First-principles data

Crystal	Space group	System	Method	Result
wurtzite InN	P63mc	-0.75% uniaxial strain along [1-100]	DFT (LDA)	E$_{strain}$ 0.410 meV atom⁻¹; axial stress under uniaxial loading (tensile positive) -1.162 GPa
ordered Hf$_{0.5}$Ti$_{0.5}$O$_2$	Cm	+2% (010) biaxial strain	MACE-MPA-0 (machine-learned potential)	E$_{strain}$ 8.976 meV atom⁻¹; average in-plane normal stress (+ tensile, − compressive) 5.098 GPa
β-Si3N4	P63/m	+2.4% biaxial strain in the (0001) plane	SevenNet-l3i5 (machine-learned potential)	E$_{strain}$ 19.37 meV atom⁻¹; average in-plane normal stress (+ tensile, − compressive) 11.85 GPa
ordered AlSe$_{0.75}$S$_{0.25}$	P3m1	-1% (0001) biaxial strain	DFT (LDA)	E$_{strain}$ 1.870 meV atom⁻¹; average in-plane normal stress (+ tensile, − compressive) -1.270 GPa
Hf$_2$TiS$_6$	C2/m	-2% (001) biaxial strain	DFT (LDA)	E$_{strain}$ 9.605 meV atom⁻¹; average in-plane normal stress (+ tensile, − compressive) -3.999 GPa
Hf$_2$Zr$_3$MoN$_6$	Cm	-0.75% (100) biaxial strain	PET-OMat-S (machine-learned potential)	E$_{strain}$ 1.940 meV atom⁻¹; average in-plane normal stress (+ tensile, − compressive) -3.563 GPa
In5P4Sb	R3m	-3% biaxial strain in the (0001) plane	DFT-PBEsol	E$_{strain}$ 19.57 meV atom⁻¹; average in-plane normal stress (+ tensile, − compressive) -3.853 GPa
HfSiO$_4$ (hafnium silicate)	P-6m2	+2% (10-10) biaxial strain	DFT-PBEsol	E$_{strain}$ 6.550 meV atom⁻¹; average in-plane normal stress (+ tensile, − compressive) 2.328 GPa